| formula | system | theory | remark | Bader charge on the reacting In atom in the transition state [e] | Bader charge on the reacting P atom in the transition state [e] | Bader charge on the reacting H atom in the transition state [e] |
|---|---|---|---|---|---|---|
| otherwise clean (110)-oriented InAs surface | reaction PH2* → PH* + H* (decomposition of an adsorbed fragment; the group's H moves to a surface As atom that is three or more bonds from its site) at two bonded surface atoms (In-PH2 and As-H), A = 1.57 nm² per surface cell | r2SCAN+rVV10 | the surface rearranged as it relaxed | 0.82 | 0.01 | -0.03 |